DFT results

r2SCANh gives zirconium substituting for hafnium in LuScHfO5 (space group Cmc2_1, orthorhombic) (substituted fraction x = 1/4) a calculated largest spacing between adjacent energy levels near the Fermi level of 6.081 eV and a calculated occupied-unoccupied gap of 6.081 eV.
DFT-PBEsol predicts that neutral lithium in an interstitial position in cubic cadmium peroxide (space group Pa-3, cubic) (calculated in a cell of 24 atoms) (remark: doubtful: the moment doesn't fit the electron count, so bands are partly filled on this k-mesh) has a net spin magnetisation per cell of 0.664 μ_B and a largest atomic spin magnetic moment of 0.115 μ_B.
LAK predicts that the (110) surface plane of Ge3Si (space group P2_1/m, monoclinic) (slab thickness 10.1 Å, H-passivated) has an ionization potential of 4.76 eV.
vdW-DF-cx gives iron substituting for platinum (site 1 of 2) in VPt3S8 (space group P-3m1, trigonal) (substituted fraction x = 1/9) a density of states within about 0.4 eV of the Fermi energy of 0.394 states/eV per atom, an electron spin polarization in an energy window around E_F of 23.74 %, a net spin magnetisation per cell of 5.036 μ_B and a largest atomic spin magnetic moment of 1.432 μ_B.